| Crystal | Case | Theory | Remark | Lower limit of log10 of the uptake rate on Mo(110) over that on methoxylated cristobalite (250 °C) | Lower limit of log10 of the uptake rate on Mo(110) over that on methoxylated cristobalite (400 °C) | Lower limit of log10 of the uptake rate on Mo(110) over that on methoxylated cristobalite (550 °C) | Upper limit of log10 of the uptake rate on Mo(110) over that on methoxylated cristobalite (250 °C) | Upper limit of log10 of the uptake rate on Mo(110) over that on methoxylated cristobalite (400 °C) | Upper limit of log10 of the uptake rate on Mo(110) over that on methoxylated cristobalite (550 °C) |
|---|---|---|---|---|---|---|---|---|---|
| bare Mo(110) versus α-cristobalite SiO2(101) with 4.9 OCH3 per nm² | initial uptake of MoOCl4 with no inhibitor, precursor partial pressure 10 Pa | transition-state theory on optB88-vdW//r2SCAN+rVV10 (no better than guessing on published processes) | r2SCAN+rVV10 missed its lab check on sticking probabilities; first steps on ideal surfaces, not a film's selectivity; the limits are for a further step that takes 1 s or no time; this approach missed its lab check on selectivity; uptake on Mo(110) may be too high | 10.8 | 9.6 | 8.8 | 13.3 | 14.5 | 15.2 |